compound	case	method	remark	result
Mo(110) (clean)	band of the up-and-down vibration of H bonded to three Mo (mixed with the in-plane vibration of H bonded to three Mo; the higher in wavenumber of 2 such; one mode per cell) at the reacting site after the step SiH3* → SiH2* + H* (earlier: SiH4 dissociates at its bond to H), 1.1 nm² per periodic cell	rev-vdW-DF2	such values missed their lab check in r2SCAN+rVV10; the product may have lower forms	ω_harm 1175 cm-1
4H-SiC	carbon self-interstitial complexed with a magnesium-for-silicon substitution, 4H polytype, charge +1, Cs symmetry, local vibrational mode: the 4th highest of 8, in a phonon gap	DFT-r2SCAN	its lab check passed, but had no case like this	harmonic vibrational wavenumber 721 cm-1; vibrational frequency in the harmonic approximation with the defect's C labelled as ¹³C rather than ¹²C 720 cm-1; ω_harm (²⁶Mg substituted for ²⁴Mg at the defect Mg) 719 cm-1; harmonic wavenumber for ¹²C → ¹³C isotopic substitution at a site 1.89 Å from the Mg atom of the defect 708 cm-1